an antiparallel bilayer of H-WTe2 on SnS2 midway between AbC AcA and AbC BaB stacking, sites lettered from the bottom, anions in capitals, strained to a common lattice
functional: rev-vdW-DF2
remark: not checked against measurements; rough, as the gap is nearly or fully closed
electrostatic potential of the top vacuum region relative to the bottom one: 371.2 mV

single rhenium atom on the (110) face of rhodium
functional: r²SCAN+rVV10
remark: this method missed its lab check on barriers; the adatom is metastable, as it's lower once it enters or rearranges the surface; it may sink or react before it hops; the slab's magnetism may be an artefact
lowest hopping diffusion barrier: 0.411 eV
adatom migration barrier for hopping in the second most favorable direction: 2.052 eV
energy barrier for the exchange mechanism with a surface atom: 0.416 eV

Cu<sub>2</sub>O(111) slab with 2.4 HCl per nm² adsorbed on its originally bare surface, surface unit cell of 1.24 nm²
functional: r²SCAN+rVV10
remark: a rebuilt layer, which a real surface needn't reach
Q<sub>Bader</sub> (mean) of added H bound to 1 O: 0.62 e
mean H-O bond length for added H bonded to 1 O: 0.967 angstrom

corundum (Al<sub>2</sub>O<sub>3</sub>), carbon interstitial, lowest-energy configuration for each charge state
functional: DD-r²SCAN
remark: a doubtful state; the supercell may bias an open shell's anisotropy; not checked against measurements
lowest principal value of the force dipole tensor at defect charge q = -1, Fermi level at the top of the valence band (positive when it dilates the crystal): 9.3 eV
middle of the three eigenvalues of the elastic dipole P, charge state q = -1, Fermi level pinned at the VBM, P > 0 for expansion: 21.2 eV
largest eigenvalue of the defect force-dipole tensor at charge -1, with the Fermi level at the valence band edge (positive when the defect expands the lattice): 33.0 eV

m-HfO<sub>2</sub>, niobium-nitrogen pair (Nb<sub>Hf</sub>–N<sub>i</sub>), charge -1, spin 1/2, about C1 symmetry, nucleus: Hf with 7 O at 2.02 to 2.28 Å, 3.28 Å from the atom with the most spin
functional: PBEsol on HSE06 geometries
remark: this charge is never the stable one
atomic spin population (Voronoi partitioning): 0.001 electrons

one strontium atom on free-standing monolayer 1H-TaS<sub>2</sub> with one tantalum vacancy, adsorption site on approach from below
functional: rev-vdW-DF2
electrons lost by Sr according to Bader charge analysis: 1.50 e
Hirshfeld moment on Sr: 0.00 μB
total spin magnetic moment: 0.0 μB
nearest-neighbour Sr–S distance: 2.72 angstrom

monoclinic ZrO<sub>2</sub>, technetium substitutional on zirconium, charge -1, spin 1, about C1 symmetry, nucleus: O with 3 Zr at 2.09 to 2.16 Å, 2.71 Å from the atom with the most spin
functional: r²SCAN on HSE06 geometries
remark: in a test radical the isotropic part was over 25% off the all-electron value
a<sub>iso</sub>(¹⁷O): -14.6 MHz
anisotropic part b of the ¹⁷O hyperfine interaction (A∥ = a<sub>iso</sub> + 2b): -2.81 MHz

an O dangling bond (backed by two Al) near the interface of amorphous Al2O3 on monolayer WSe2, 1.3 Å into the amorphous Al2O3 from interface 1, total charge 0, reaction: O-H + H′2 → O-H′ + HH′
functional: HISS + transition-state theory with a kT/h prefactor
remark: one path at one site in one model; not checked against measurements
log10 of the ZPE-corrected forward rate constant in s⁻¹ at 125 °C: 2.0
log10 of the ZPE-corrected forward rate constant in s⁻¹ at 400 °C: 6.7
base-10 logarithm of the reverse rate constant (s⁻¹) including zero-point energy at 125 °C: 2.0
base-10 logarithm of the reverse rate constant (s⁻¹) including zero-point energy at 400 °C: 6.7

amorphous Ga-Sn-Zn oxide (Ga:Sn:Zn = 1:2:4)
functional: TASK
remark: a learned potential made the glass; not checked against measurements
mean effective mass of electrons: 0.303 m_e

HfSiO4 (space group I41/amd), Si on Hf's site, net spin 2 μB at charge +2 and 1 μB at charge +1
functional: r2SCAN meta-GGA
remark: the same atoms are lower as another defect; one charge would lose its carrier to a band; from an extrapolated curve; such values missed their lab check
structural relaxation energy of the q = +2 state from the atomic positions of the q = +1 state: 0.44 eV
S (q = +2, from the q = +1 geometry): 12

TiSi2 (space group Cmcm), Ar trapped at a vacancy of Ti, Ar next to 10 Si and 2 Ti
functional: r2SCAN meta-GGA
remark: rough, from a coarse k-mesh
defect relaxation volume: 15.7 Å^3

zinc-blende BN, silicon-vacancy pair (Si<sub>B</sub>–V<sub>B</sub>), charge q = 0, electron spin 1, symmetry ≈ Cs
functional: r²SCAN on HSE06 geometries
total spin population on the B atoms: -0.05 electrons
total spin population on the N atoms: 2.05 electrons
total spin population on the Si atoms: 0.00 electrons

amorphous In-Ga-Zn oxide (In:Ga:Zn = 3:2:1), O atom (bonded to 2 In and 2 Zn; 3.30 Å from the defect) at interstitial H (charge -1; as a hydroxyl; nearest metals In at 2.6 Å, Zn at 2.6 Å, In at 2.7 Å, Ga at 2.8 Å and Ga at 3.0 Å)
functional: LAK on r²SCAN geometries
remark: such values missed their lab check; a learned potential made the glass; it may ionize in a larger cell; metals trap two of the electrons, and in HSE06 such forms are almost never as stable as charge +1
NQCC C_Q for ¹⁷O: 2.87 MHz

the reaction CH3CH2OH* → CH2CH2OH* + H* on Ru(0001) precovered with 2.0 CH2CHCHCH2 per nm², 1.02 nm² cell
functional: rev-vdW-DF2
remark: not checked against measurements
reaction energy E<sub>rxn</sub>, non-interacting separate adsorbates: -0.15 eV

Si–C bond cleavage in the low-k organosilicate cluster model Si(OH)F<sub>2</sub>–CH<sub>3</sub> by F⁻ with NH<sub>4</sub>⁺ in aqueous solution, 3 more waters included explicitly, 1 mol dm⁻³ etchant with its components already associated, proceeds associatively
functional: ωB97M-V/C-PCM//B3LYP-D4
remark: this method missed its lab check
Gibbs free energy barrier at 25 °C (largest rise from the reactants or any preceding minimum): 149.3 kJ/mol
log10(k<sub>Eyring</sub>/s⁻¹) per bond at 25 °C with 1 mol/L pre-associated etchant: -13.4

cubic ZrN, lithium substitutional on zirconium
functional: DFT (PBEsol)
remark: not checked against measurements
ΔE^f (hydrostatic, ΔV/V<sub>0</sub> = -1.5%): -85 meV
ΔE^f (hydrostatic, ΔV/V<sub>0</sub> = +1.5%): 74 meV
strain-induced change in formation energy, (001) biaxial strain of -2%: -240 meV
strain-induced change in formation energy, (001) biaxial strain of +2%: 107 meV
ΔE^f (σ ∥ [100], ε = -1%): -46 meV
ΔE^f (σ ∥ [100], ε = +1%): 28 meV

N vacancy with added F near the Si<sub>3</sub>N<sub>4</sub>/Si(001) interface, 2.1 Å into the a-Si<sub>3</sub>N<sub>4</sub> from interface 1
functional: HISS
remark: one site in one model; includes a wider rearrangement of the stack; the defect moves or rebonds away from this site; not checked against measurements
binding energy with respect to atomic F (positive = exothermic binding), q = 0 → 0: 8.04 eV
binding energy relative to an isolated F atom with the Fermi level at the Si conduction band minimum (positive = bound): 8.04 eV

gallium zinc oxide (amorphous, 5 Ga per 1 Zn), 11 non-hydroxyl O atoms (those within 4 Å of the defect) at interstitial H (charge -1; as a hydroxyl; nearest metals Ga at 2.4 Å, Ga at 2.6 Å, Zn at 2.7 Å, Ga at 3.0 Å and Ga at 3.2 Å)
functional: r2SCAN meta-GGA
remark: not checked against measurements; a learned potential made the glass; metals trap two of the electrons; includes a lasting rearrangement of the glass; without the cell's charged background, about 0.2 eV higher per unit of positive charge
average defect-induced change in the initial-state O 1s binding energy of the same atoms: -0.16 eV

Q³ α-cristobalite SiO<sub>2</sub>(101) surface (4.9 SiOH nm⁻²), band of the bend of OH bonded to Si (the 2nd highest in wavenumber of 3 such; 2 modes per cell) at the reacting site after the step Si-O-H* + HfCl4 → Si-O-HfCl3* + HCl (earlier: SiCl4 binds at O-H and loses Cl as HCl, then H2O replaces the grafted group's Cl with OH, releasing HCl (three times)), 1.6 nm² supercell
functional: DFT (PBEsol)
remark: not checked against measurements; the product may have lower forms; rough, from few k-points
IR intensity per cell summed over both in-plane directions: 360 km/mol

splitting of Ni(CO)<sub>3</sub>* into Ni(CO)<sub>2</sub>* and CO* on the NiAl(100) surface with aluminum as the outermost layer
functional: harmonic transition-state theory on RPBE//rev-vdW-DF2
200 °C forward rate constant, log10(k/s⁻¹): 12.6
300 °C forward rate constant, log10(k/s⁻¹): 12.6
400 °C forward rate constant, log10(k/s⁻¹): 12.6
log10(k<sub>rev</sub>/s⁻¹) at 300 °C, per site at unit coverages: 3.9

silver at the coincidence-lattice interface of iridium (111) with the (0001) face of β-phase Si<sub>3</sub>N<sub>4</sub>, A = 1.60 nm² per solute, coincidence lattice of 25:3 surface meshes, azimuthal rotation 30°, Si<sub>3</sub>N<sub>4</sub> strained by 3.2% and 3.2%
functional: DFT (PBEsol)
remark: the same calculation in r2SCAN missed its lab check; an idealized interface, with no sites tried inside the Si3N4; the fracture surfaces are metastable
Δ(2γ_int) per solute atom in the Rice-Wang model, solute on the Ir fracture surface (negative = embrittling): 0.03 eV

S at the Cu(111)/W(110) coincidence interface, solute coverage 1 atom per 1.11 nm², 10:8 coincidence cell, 5.3° rotation, W strained -0.3% and -2.3%
functional: RPBE
remark: the same calculation in r2SCAN missed its lab check; an idealized interface, with no sites tried inside the W; the conductor would break within itself first
Δ(2γ_int) per solute atom in the Rice-Wang model, solute on the Cu fracture surface (negative = embrittling): -1.38 eV

MoO<sub>2</sub>Cl<sub>2</sub> adsorbed on Cu(100) with 0.5 ML Cl in fourfold hollow sites, c(2×2), undissociated, 0.99 molecules/nm²
functional: r²SCAN+rVV10
remark: not checked against measurements
adsorption energy, negative when adsorption is favourable: -0.43 eV

unsupported (0001) nanosheet of 6 cation layers taken from the wurtzite polymorph of ZnO (P6_3mc), 2×2 slab, Cl⁻ on the positive side and H⁺ on the negative side, each at a coverage of 1 per 36 Å²
functional: r²SCAN+rVV10
remark: not checked against measurements; unsure, as the film's gap is nearly or fully closed in r2SCAN+rVV10; includes the effect of the field from its faces' net charge
surface excess energy per unit area relative to the parent crystal and gaseous HCl at 0 K, averaged over both sides: 0.957 J m-2
excess energy over bulk wurtzite (space group P63mc) and isolated HCl at 0 K: 180.1 meV per cation

free-standing Hf<sub>0.5</sub>Zr<sub>0.5</sub>O<sub>2</sub> slab (parent phase: polar orthorhombic Pca21, orientation: (111), cation layers: 8), P along c, Hf and Zr ordered on alternate planes, F substituted for 4 O per 45 Å² on each face, 2 F per O removed
functional: one-shot HSE06 on r²SCAN+rVV10 orbitals and geometries
remark: not checked against measurements
change in ionization potential relative to the bare film (from the bulk VBM, averaged over both surfaces): 1.54 eV

Si_3≡Si• + O near the Al<sub>2</sub>O<sub>3</sub>/Si(001) interface, top interface Al<sub>2</sub>O<sub>3</sub>/Si(001), no. 1, 0.9 Å on the Si side
functional: HISS
remark: one site in one model; shallow levels aren't counted; a lower structure may be missing; the passivant also bonds to other atoms
charge state of lowest formation energy over the whole Si band gap: -1 e

TiN (space group Fm-3m), ordered alloy with Si on 1 of 8 Ti sites, neutral Ti7SiN8 cell of symmetry Fm-3m, in tension along [100], other stresses relaxed
functional: r2SCAN meta-GGA
bond distance r_Ti–N (bond with the largest elongation, ε<sub>tensile</sub> = 0%): 2.258 angstrom
bond distance r_Ti–N (bond with the largest elongation, ε<sub>tensile</sub> = 1%): 2.281 angstrom
bond distance r_Ti–N (bond with the largest elongation, ε<sub>tensile</sub> = 2.5%): 2.313 angstrom
bond distance r_Ti–N (bond with the largest elongation, ε<sub>tensile</sub> = 5%): 2.366 angstrom
bond distance r_Ti–N (bond with the largest elongation, ε<sub>tensile</sub> = 7.5%): 2.418 angstrom
bond distance r_Ti–N (bond with the largest elongation, ε<sub>tensile</sub> = 10%): 2.471 angstrom

pre-reaction adduct of WO<sub>2</sub>Cl<sub>2</sub> and (CH<sub>3</sub>)<sub>3</sub>CNH<sub>2</sub> on the gas-phase protolysis path yielding WO<sub>2</sub>((CH<sub>3</sub>)<sub>3</sub>CNH)Cl + HCl, total electron spin 0
functional: ωB97X-D3(BJ)
W-Cl bond length (bond that breaks during the reaction): 2.36 angstrom
Mayer bond index of the W-Cl bond that the reaction cleaves: 0.89
H-N bond length (bond that breaks during the reaction): 1.02 angstrom
Mayer bond index of the H-N bond that the reaction cleaves: 0.95
W-N bond distance (bond that forms during the reaction): 2.27 angstrom
Mayer bond order for the tungsten–nitrogen bond established in the course of the reaction: 0.47

CH<sub>3</sub>CHCH* → CH<sub>2</sub>CHCH* + H* step on the (001) face of Al/Cu-terminated η2-CuAl, indexed with b < c < a
functional: optB88-vdW//rev-vdW-DF2
remark: the same calculation in rev-vdW-DF2 missed its lab check
E<sub>a</sub> from the adsorbed reactant: 1.11 eV

amorphous Ta2O5 with 4.7 OH per nm², surface O atom (bonded to 2 Ta, and to Hf of the adsorbate; 1.7 Å below the adsorbate-free surface's top heavy atom) beside the adsorbed product of the step O-Hf(NEtMe)3* + H2O → O-Hf(NEtMe)2(OH)* + HNEtMe (earlier: Hf(NEtMe)4 binds at O-H and loses NEtMe as HNEtMe), coverage 0.79 per nm²
functional: r²SCAN on r²SCAN+rVV10 geometries
remark: one small patch, and a learned potential made the glass; the surface is metastable, as it has a lower form; the product may have lower forms
net Bader charge of the oxygen atom in the ground state: -1.28 e
Bader charge on O in the core-hole state, including the charge of the hole: -0.79 e

an O vacancy near the interface of amorphous Al2O3 on bixbyite In2O3(001), 0.0 Å into the amorphous Al2O3 from interface 2
functional: TASK
remark: one site in one model; a metastable level in HSE06; the defect moves or rebonds away from this site; a nearby site is lower; a lower state of another sort isn't counted; the same calculation in HSE06 missed its lab check
ε(+1/0) − E<sub>VBM</sub> of bixbyite In<sub>2</sub>O<sub>3</sub>: 1.73 eV

fluorine substituting for oxygen in amorphous gallium zinc oxide with Ga:Zn = 1:5, average over sites
functional: HSE06 (relaxed in HSE06)
remark: a learned potential made the glass; not checked against measurements
Fermi level, counted upwards from the conduction band minimum, at which the ion takes two electrons and parts into a neutral O vacancy and a distant ion (charge +1): 0.21 eV